Computed values

According to RPBE, a single Cu adatom on Cu(111) with 25% of the surface-layer atoms replaced by Sb (remark: not checked against measurements; the added element's arrangement is assumed) has an Ed (hopping, easiest direction) of 0.222 eV and a surface exchange barrier of 0.564 eV.

According to r2SCAN+rVV10, Ru_1 on Mo(110) (remark: this method missed its lab check on barriers) has an Ed (hopping, easiest direction) of 0.725 eV.

At the PBEsol level, a single Ru adatom on Ru(0001) with 25% of the surface-layer atoms replaced by Zn (remark: not checked against measurements; the added element's arrangement is assumed) shows an Ed (hopping, easiest direction) of 1.384 eV.

According to RPBE, a single Co adatom on fcc Co(100) (remark: the same calculation in r2SCAN+rVV10 missed its lab check on barriers) has an Ed (hopping, easiest direction) of 0.682 eV and a surface exchange barrier of 0.974 eV.